TASK predicts that interstitial O near the interface of orthorhombic HfO2(100) on amorphous SiO2 (0.1 Å into the orthorhombic HfO2 from interface 1, bonded to 4 Hf at charge +1, bonded to 3 Hf at charge -2) (remark: one site in one model; the defect moves or rebonds away from this site; the same calculation in HSE06 missed its lab check) has a Fermi energy, from the orthorhombic HfO$_2$ VBM, at which charge states +1 and 0 are equally stable of 0.75 eV. TASK gives H interstitial (H_i) near the interface, o-HfO$_2$(100) on a-Al$_2$O$_3$ (distance to interface 1 = 3.5 Å, in a-Al$_2$O$_3$, CN(O) = 1 at q = +1, CN(Al) = 2 at q = -1) (remark: one site in one model; a metastable level in HSE06; its depth differs with its charge; the same calculation in HSE06 missed its lab check) a Fermi energy, from the orthorhombic HfO$_2$ VBM, at which charge states +1 and 0 are equally stable of 5.30 eV.